{"compound": "crystalline W3Pt on amorphous alumina, with 4.5 interfacial O atoms per nm²", "method": "r²SCAN with HSE06 band edges", "remark": "a learned potential made the glass; doubtful", "Schottky barrier to the valence band [eV]": 3.817}
{"compound": "Mn on amorphous HfO2", "method": "r²SCAN with HSE06 band edges", "remark": "a learned potential made the glass; doubtful", "Schottky barrier to the valence band [eV]": 3.83}
{"compound": "BaZr on amorphous HfO2", "method": "r²SCAN with HSE06 band edges", "remark": "a learned potential made the glass; doubtful", "Schottky barrier to the valence band [eV]": 4.585}
{"compound": "Lu3Ba on amorphous hafnium silicate", "method": "r²SCAN with HSE06 band edges", "remark": "a learned potential made the glass; doubtful", "Schottky barrier to the valence band [eV]": 5.162}